First-principles data

[DD-PBE0 on HSE06 geometries] bixbyite Y2O3, F dopant on an O site paired with a Ca dopant on an Y site, charge -1, spin 1/2, on the Y site with 6 O at a mean 2.28 Å, about C1 symmetry, nucleus: Y with 6 O at 2.24 to 2.38 Å, 3.82 Å from the atom with the most spin (remark: hardly checked against measurements for such a metal; the orbital term is left out, and may be large; the isotropic part lacks core polarization): isotropic ⁸⁹Y hyperfine coupling a = -24.3 MHz, axial ⁸⁹Y hyperfine coupling b (A∥ = a + 2b) = -2.81 MHz
[r2SCAN on HSE06 geometries] α-Al2O3 (R-3c), Y on Al's site next to Zn on Al's site, charge +2, spin 3/2, about C1 symmetry, nucleus: Y with 8 O at 2.07 to 3.02 Å, part of the defect, 3.04 Å from the atom with the most spin (remark: the ground state is unsure; the isotropic part lacks core polarization): isotropic ⁸⁹Y hyperfine coupling a = -5.13 MHz, axial ⁸⁹Y hyperfine coupling b (A∥ = a + 2b) = -1.19 MHz